Calculated properties

With B2GP-PLYP-D3(BJ)//ωB97X-D3(BJ), we obtain for the gas-phase dissociation S2F2 → SSF + F (parent molecule: disulfur difluoride) (remark: not checked against measurements) a bond dissociation energy at 0 K of 3.03 eV.
With r²SCAN on r²SCAN+rVV10 geometries, we obtain for a surface O atom (bonded to Si, and to O of the adsorbate; 2.5 Å below the adsorbate-free surface's top heavy atom) beside adsorbed atomic O on α-cristobalite SiO2(101) slab with a surface F density of 4.9 atoms/nm² (coverage 0.61 per nm²) (remark: a bond of the surface opens; less sure, as electrons probably drifted into a level that the hole pulls down) a Bader charge of O (with the core hole, counting its charge) of -0.45 e.
Calculations on the gas-phase reaction SiHMe(OEt)2 → SiHMe(OEt) + OEt with r²SCAN-D4//PBE0-D3(BJ) (remark: not checked against measurements) yield a bond dissociation enthalpy at 298 K of 461.4 kJ/mol.
With r²SCAN ΔSCF on r²SCAN+rVV10 geometries, we obtain for a C atom (in C5H7O2; bonded to O and 2 C; one of 2 alike) of reacted acetylacetone (enol) (split into C5H7O2 (on Mg) and H (on O)) on clean MgO(100) (coverage 0.71 per nm²) (remark: not checked against measurements; other products may be lower) an initial-state part of the C 1s shift (relative to C bonded to O and 2 C in gaseous Hacac, 1.31, 1.38 and 1.49 Å from its heavy neighbours) of -0.78 eV.
With ωB97X-D3(BJ), we obtain for the transition state of the gas-phase ligand exchange Rh(MeCp)(chd) + AlH3 → RhH(chd) + AlH2(MeCp) (singlet path, step 1 of 2; chd: 1,3-cyclohexadiene) a magnitude of the imaginary frequency of 232 cm-1, a Rh-Al distance (additional bond between the two reactants) of 2.97 Å, a Rh-Al Mayer bond order (additional bond between the two reactants) of 0.18 and a total Hirshfeld charge on the first reactant's atoms of 0.29 e.
With HSE06 (relaxed in HSE06), we obtain for interstitial F in amorphous In-Ga-Zn oxide (In:Ga:Zn = 2:3:1) (mean over sites, Fermi level at the conduction band minimum, against ½F2) (remark: a learned potential made the glass; not checked against measurements) a formation energy (charge -1) of -3.19 eV.
With ωB97M-V//ωB97X-D3(BJ), we obtain for the gas-phase dissociative electron attachment e⁻ + Rh(dmae)2 → Rh(dmae) + dmae⁻ (dmae: 2-dimethylaminoethoxo) (remark: not checked against measurements; a ground state's spin is unsure; spin-contaminated) a thermochemical threshold energy at 0 K of 3.06 eV.
Calculations on the gas-phase dissociative electron attachment e⁻ + HfCl2(OMe) → HfCl(OMe) + Cl⁻ with B2GP-PLYP-D3(BJ)//ωB97X-D3(BJ) (remark: not checked against measurements; the spin-orbit correction may lower a closed shell slightly too much) yield a thermochemical threshold energy at 0 K of 1.59 eV.
Calculations on the reaction H2* → 2 H* on Mo(110) precovered with 8.0 O per nm² (1.12 nm² cell) with r²SCAN+rVV10//rev-vdW-DF2 (remark: the same calculation in rev-vdW-DF2 missed its lab check on clean surfaces' barriers; getting through the layer probably has a higher barrier; it binds differently on the clean surface; the top lies below the separated reactants or products) yield an energy of the transition state less that on the clean surface, both relative to the gas of 0.20 eV.
With RPBE, we obtain for the fcc Cu(111) / Mo-terminated A15 Mo3Al(001) junction (listed from the bottom up, matched at 18:4 surface cells, strained by up to 2.2%, close-packed rows parallel) (remark: the same calculation in r2SCAN missed its lab check; an idealized interface) a work of adhesion (between the lower Cu and the upper Mo3Al) of 2.92 J/m².
With r2SCAN, we obtain for a Zn atom (bonded to 3 O and 1 H; to 4 O without the defect; 1.69 Å from the defect) at an O vacancy holding two H (charge 0; as two H on metals; the missing O was bonded to 3 In and 1 Ga; nearest metals Ga at 1.7 Å, In at 2.1 Å, In at 2.3 Å, In at 2.6 Å and Zn at 3.4 Å) in InGaZnO4 in the amorphous state (remark: such values missed their lab check; a learned potential made the glass) a quadrupole coupling C_Q of ⁶⁷Zn of 16.6 MHz and a field-gradient asymmetry η of 0.69.
Calculations on the gas-phase ion-pair formation e⁻ + ZnF(OH) → Zn(OH)⁺ + F⁻ + e⁻ with CCSD(T)//ωB97X-D3(BJ) (remark: not checked against measurements) yield a thermochemical threshold energy at 0 K of 10.63 eV.
With PBEsol, we obtain for Sb substitutional for Si at the C11b MoSi2 (211) twin boundary (one solute atom per 0.85 nm²) (remark: not checked against measurements) a Rice-Wang change in the work of separation per solute atom (negative if embrittling) (solute left where the cleavage finds it) of -0.94 eV.
With ωB97M(2)//PBE0-D3(BJ), we obtain for the gas-phase reaction NiCl2(NMe3) → NiCl2 + NMe3 (remark: this method missed its lab check) a bond dissociation enthalpy at 298 K of 140.0 kJ/mol.
With one-shot HSE06 on r²SCAN+rVV10 orbitals and geometries, we obtain for a freestanding (111)-oriented monoclinic HfO2 (P21/c) thin film with a thickness of 5 cation layers (with 3 H2O taken up on each face per 49 Å² cell) (remark: not checked against measurements) an energy relative to the bulk monoclinic (P21/c) phase and free H2O at 0 K of 28.8 meV per cation.
With r²SCAN+rVV10, we obtain for an unsupported 4-cation-layer slab model of the rutile (P42/mnm) SnO2 (110) surface (at -2% biaxial strain, bare) (remark: the same calculation in HSE06 missed its lab check; the k-mesh can miss a band edge) an ionisation energy (from the bulk band edge, mean of both faces) of 8.66 eV.
With ωB97M-V/C-PCM//B3LYP-D4, we obtain for Si–Si bond scission by H2F3⁻ in water for the silicon model cluster SiH2(SiH3)–SiH3 (3 further explicit waters, etchant at 1 mol/L, associative path) (remark: this method missed its lab check) a Gibbs energy of the reactant complex relative to the separated reactants (25 °C) of 36.0 kJ/mol, a Gibbs energy of the first transition state relative to the separated reactants (Si-F forms and 2 H transfers, 25 °C) of 81.7 kJ/mol, a Gibbs energy of the intermediate relative to the separated reactants (adduct, 25 °C) of 73.9 kJ/mol, a Gibbs energy of the second transition state relative to the separated reactants (Si-Si breaks and 2 H transfers, 25 °C) of 107.3 kJ/mol and a Gibbs energy of the product complex relative to the separated reactants (25 °C) of -53.5 kJ/mol.
With r2SCAN, we obtain for Cl occupying the oxygen site in amorphous 1:3:6 In-Ga-Zn oxide (at an O site originally bonded to Ga at 1.83 Å, Zn at 1.94 Å, Zn at 1.94 Å, Zn at 2.40 Å) (remark: a learned potential made the glass; not checked against measurements; one site in one model) a reaction energy of filling the O vacancy (negative if favourable) (from ½Cl2, charge 0 when empty and +1 when filled, Fermi level at the conduction band minimum) of -1.62 eV and a reaction energy of filling the O vacancy (negative if favourable) (from ½Cl2, charge +2 when empty and +1 when filled, Fermi level at the conduction band minimum) of -1.70 eV.
Calculations on *AlH(CH3)2F → *Al(CH3)2F + *H on Al3Ti(110) (Al-terminated) with RPBE//rev-vdW-DF2 yield an activation barrier from the adsorbed reactant of 0.40 eV.
Calculations on one Nb atom on free-standing monolayer GaS with one S vacancy in the upper face with RPBE on r²SCAN+rVV10 geometries (remark: not checked against measurements; the atom pulls one of the sheet's from its place; leaving the opening costs more) yield a barrier to pass through the sheet from its deepest site of 2.83 eV.
Calculations on ε-hafnium(II) hydride (r2SCAN structure) with r2SCAN yield a product ρλ of resistivity and mean free path (constant mean free path, along a) of 19.0 ×10⁻¹⁶ Ω m², a product ρλ of resistivity and mean free path (constant mean free path, along c) of 18.1 ×10⁻¹⁶ Ω m² and a product ρλ of resistivity and mean free path (constant mean free path, from the conductivity's mean over directions) of 18.7 ×10⁻¹⁶ Ω m².
Calculations on a surface O atom (bonded to H and 2 Al, and to Hf of the adsorbate; donating an H bond to O; 0.1 Å above the adsorbate-free surface's top heavy atom; one of 2 alike) beside the adsorbed product of the step O-H* + Hf(OtBu)4 → O-Hf(OtBu)3* + tBuOH on hydroxylated α-Al2O3(0001) termination with 15.3 μ-OH/nm² (coverage 0.73 per nm²) with HSE06 ΔSCF on r²SCAN+rVV10 geometries (remark: its lab check passed, but had no case like this; the product may have lower forms) yield a core-level O 1s binding energy (from the vacuum level of the adsorbate-free surface, calibrated to one measured line) of 535.77 eV and a core-level O 1s binding-energy shift (relative to the substrate's own line) of 1.62 eV.
With LAK on r²SCAN geometries, we obtain for an In atom (bonded to 6 O at 2.07 to 2.33 Å) in amorphous phase of In-Ga-Zn-O with 4:1:1 cation stoichiometry (defect-free, quenched sample 3) (remark: such values missed their lab check, which had only other elements; a learned potential made the glass) a quadrupole coupling C_Q of ¹¹⁵In of 202 MHz.
With r2SCAN, we obtain for Li_i migration in bixbyite scandium sesquioxide (path: the lowest for long-range travel, charge +1) (remark: not checked against measurements) a migration barrier of 0.53 eV.